DFT results

Nb-Ru-Cu compound NbRuCu [I4mm, #107], (110) facet, 11.4 Å thin film by HSE06 hybrid DFT => density of states within about 0.2 eV of the Fermi level 0.425 states/eV per atom
Y-Rh-Ni-Al compound Y2RhNiAl [Imm2, #44], (100) facet, 4.1 Å thin film by DFT (PBEsol) (remark: doubtful) => density of states within about 0.2 eV of the Fermi level 0.804 states/eV per atom
KTiF2Cl2 [P4/mmm, #123], neutral K vacancy (V_K), 24-atom supercell by r2SCAN meta-GGA (remark: doubtful: the cells may be in different spin or electronic states, so their differences needn't come from the stated change) => density of states within about 0.4 eV of the Fermi level 0.316 states/eV per atom
In6Ga2Bi [C2/m] by DFT (PBEsol) => lattice constant a 10.70 Å, lattice constant b 4.694 Å, lattice constant c 9.766 Å, density 7.750 g/cm³, mean distance to the nearest neighbour 3.109 Å, β of the conventional cell 115.0 °
Heusler Co2FeSi, Ga incorporated on the Fe sublattice (Ga_Fe), 1-in-8 replacement by BEEF-vdW => density of states within about 0.4 eV of the Fermi level 0.975 states/eV per atom, spin polarisation near the Fermi level -64.95 %, net spin moment of the cell 40.22 μB, largest spin moment on one atom 2.819 μB
Ir3Si [I4/mcm], In substituting for Ir (13-fold site), 1 in 24 by PET-MAD-S 1.6 (machine-learned potential) => substitution energy 1.24 eV
radium cobalt nitride RaCoN3 [C2/m, #12], (010) facet, 8.9 Å thin film by DFT (PBEsol) => surface energy 0.43 J/m2
Ga3Al4As2Sb5 [P1, #1], Ge incorporated on the Al sublattice (Ge_Al) (site 3 of 4), 1-in-8 replacement by PET-MAD-S 1.6 (machine-learned potential) => substitution energy 0.96 eV